First-principles data

cubic LAO, +2% biaxial strain in the (111) plane, other dimensions held by GGA-PBEsol → total energy per atom referenced to zero strain 13.26 meV atom⁻¹, half-trace of the in-plane stress tensor (compression negative) 9.427 GPa